DFT results

| Crystal | Space group | Case | Functional | Remark | Result |
|---|---|---|---|---|---|
| monoclinic HfO2 | - | titanium-oxygen pair (Ti_Hf–O_i), charge -2, on the O site with 3 Hf at 2.04 to 2.14 Å, atom: Ti with 7 O at 1.88 to 2.41 Å, part of the defect | PBEsol ΔSCF on r²SCAN geometries | such values missed their lab check, which had only other elements; less sure, as charge may have moved towards the hole | Ti 2p core-level binding energy shift relative to substitutional Ti on the Hf site in charge state 0 -0.47 eV |
| cristobalite-like GeSe2 | I-42d | hafnium-for-germanium substitution (Hf_Ge) | r²SCAN+rVV10 | - | nearest-neighbor Hf-Se distance (charge state 0) 2.52 Å; Hf dopant offset from the lattice site at q = 0 0.01 Å; nearest-neighbor Hf-Se distance (charge state -2) 2.56 Å; Hf dopant offset from the lattice site at q = -2 0.39 Å |